Computed values

r²SCAN ΔSCF predicts that a Zn atom (neighbours O at 1.90, 1.96 and 1.99 Å; H at 1.63 Å; nearest metal Ga at 2.95 Å; 1.63 Å from the defect) at an O vacancy holding one H (charge +1; as H on metal; the missing O was bonded to 3 In and 1 Zn; nearest metals Zn at 1.8 Å, In at 2.2 Å, In at 2.3 Å, In at 2.5 Å and Zn at 3.0 Å) in amorphous InGaZnO$_{4}$ (a-InGaZnO$_{4}$) (remark: not checked against measurements; a learned potential made the glass; without the cell's charged background, about 0.2 eV higher per unit of positive charge) has a Zn 2p BE shift vs. mean Zn BE of the defect-free film of 0.59 eV.

LAK ΔSCF on r²SCAN geometries gives a Zn atom (with a share of the trapped electrons; neighbours O at 1.88, 1.92, 1.98 and 2.06 Å; nearest metal In at 2.99 Å; 2.23 Å from the defect) at an O vacancy (charge 0; the missing O was bonded to 3 In and 1 Zn; nearest metals In at 1.7 Å, In at 1.9 Å, Zn at 2.2 Å, In at 2.7 Å and In at 3.5 Å) in a-In–Ga–Zn–O with cation ratio In:Ga:Zn = 5:1:3 (remark: not checked against measurements; a learned potential made the glass) a Zn 2p BE shift vs. mean Zn BE of the defect-free film of 0.08 eV.

HSE06 ΔSCF on r²SCAN geometries gives the nearest metal to an H on metal at interstitial H (charge -1) in amorphous In-Zn-O with In:Zn = 1:5 (remark: not checked against measurements; a learned potential made the glass; without the cell's charged background, about 0.2 eV higher per unit of positive charge; most sites probably have a lower form) an average Zn 2p binding energy shift for 8 sites occupied by Zn, with respect to the Zn average in the defect-free film of 0.14 eV, a lowest Zn 2p binding energy shift among 8 Zn sites with respect to the Zn average in the defect-free film of -0.40 eV and a Zn 2p BE shift vs. the defect-free film's Zn mean (highest of 8 sites occupied by Zn) of 0.64 eV.

HSE06 ΔSCF on r²SCAN geometries predicts that a Zn atom (neighbours O at 1.94, 2.01, 2.06, 2.10 and 2.22 Å; nearest metal Zn at 2.79 Å; 2.58 Å from the defect) at interstitial H (charge +1; as a hydroxyl; nearest metals Ga at 2.5 Å, Zn at 2.6 Å, Ga at 2.8 Å, Ga at 3.4 Å and Zn at 3.5 Å) in amorphous Ga-Zn-O with Ga:Zn = 5:1 (remark: not checked against measurements; a learned potential made the glass; includes a lasting rearrangement of the glass; without the cell's charged background, about 0.2 eV higher per unit of positive charge) has a Zn 2p BE shift vs. mean Zn BE of the defect-free film of -0.21 eV.

LAK ΔSCF on r²SCAN geometries gives the nearest metal to an H on metal at interstitial H (charge -1) in a-In–Ga–Zn–O with cation ratio In:Ga:Zn = 2:1:1 (remark: not checked against measurements; a learned potential made the glass; without the cell's charged background, about 0.2 eV higher per unit of positive charge; some sites include a lasting rearrangement of the glass; most sites probably have a lower form) a Zn 2p BE shift vs. the defect-free film's Zn mean (highest of 10 sites occupied by Zn) of 0.22 eV.

r²SCAN ΔSCF gives S on O's site next to interstitial Zn in wurtzite ZnO in P63mc (charge +2, atom: Zn with 5 O at 2.01 to 2.51 Å, 1 S at 2.40 Å and 6 Zn at 2.46 to 2.69 Å, part of the defect) (remark: such values missed their lab check, which had only other elements) a Zn 2p BE shift vs. pristine crystal of 2.22 eV, an initial-state Zn 2p binding-energy shift with respect to the pristine crystal of 2.62 eV and a final-state contribution to the Zn 2p core-level shift relative to the perfect crystal of -0.40 eV.

r²SCAN ΔSCF predicts that a Zn atom (neighbours O at 1.93, 1.93 and 2.03 Å; H at 1.60 Å; nearest metal Zn at 2.62 Å; 1.6 Å from the defect) at an O vacancy holding one H (charge +1; as H on metal; the missing O was bonded to 2 In and 2 Zn; nearest metals Zn at 1.8 Å, Zn at 2.3 Å, In at 2.5 Å, In at 2.6 Å and Zn at 2.8 Å) in amorphous In-Zn oxide (In:Zn = 1:3) (remark: not checked against measurements; a learned potential made the glass; without the cell's charged background, about 0.2 eV higher per unit of positive charge) has a Zn 2p BE shift vs. mean Zn BE of the defect-free film of 0.26 eV.

r²SCAN ΔSCF gives a Zn atom (neighbours O at 1.91, 1.92, 1.95 and 1.98 Å; nearest metal Zn at 2.81 Å; 2.4 Å from the defect) at interstitial H (charge +1; as a hydroxyl; nearest metals Zn at 2.4 Å, In at 2.5 Å, Ga at 2.5 Å, Ga at 2.5 Å and Zn at 2.6 Å) in a-In–Ga–Zn–O with cation ratio In:Ga:Zn = 2:1:2 (remark: not checked against measurements; a learned potential made the glass; without the cell's charged background, about 0.2 eV higher per unit of positive charge) a Zn 2p BE shift vs. mean Zn BE of the defect-free film of 0.05 eV.

r²SCAN ΔSCF gives a Zn atom (neighbours O at 1.90, 1.95 and 2.00 Å; H at 1.69 Å; nearest metal In at 3.06 Å; 1.69 Å from the defect) at interstitial H (charge -1; as H on metal; nearest metals Zn at 1.7 Å, In at 1.8 Å, Zn at 2.5 Å, In at 2.8 Å and Zn at 3.3 Å) in amorphous In-Zn-O with In:Zn = 1:1 (remark: not checked against measurements; a learned potential made the glass; usually not the lowest form at this charge; without the cell's charged background, about 0.2 eV higher per unit of positive charge) a Zn 2p BE shift vs. mean Zn BE of the defect-free film of -0.13 eV.

r²SCAN ΔSCF gives a Zn atom (neighbours O at 1.91, 1.92, 1.95 and 2.12 Å; nearest metal Zn at 2.75 Å) in amorphous Ga-Zn-O with Ga:Zn = 1:2 (undefected host, quenched structure no. 2) (remark: not checked against measurements; a learned potential made the glass) a Zn 2p BE shift vs. mean Zn BE of the defect-free film of -0.04 eV.

LAK ΔSCF on r²SCAN geometries predicts that a Zn atom (neighbours O at 1.90, 1.90, 1.97 and 2.16 Å; nearest metal Zn at 2.99 Å) in amorphous In-Ga-Zn oxide (In:Ga:Zn = 5:1:6) (defect-free, quenched sample 2) (remark: not checked against measurements; a learned potential made the glass) has a Zn 2p BE shift vs. mean Zn BE of the defect-free film of -0.06 eV.

LAK ΔSCF on r²SCAN geometries predicts that a Zn atom (neighbours O at 1.94, 1.99 and 2.01 Å; H at 1.67 Å; nearest metal Zn at 2.76 Å; 1.67 Å from the defect) at interstitial H (charge -1; as H on metal; nearest metals Zn at 1.7 Å, Zn at 1.7 Å, In at 2.8 Å, Ga at 3.0 Å and Zn at 3.4 Å) in a-In–Ga–Zn–O with cation ratio In:Ga:Zn = 1:1:4 (remark: not checked against measurements; a learned potential made the glass; usually not the lowest form at this charge; without the cell's charged background, about 0.2 eV higher per unit of positive charge) has a Zn 2p BE shift vs. mean Zn BE of the defect-free film of -0.02 eV.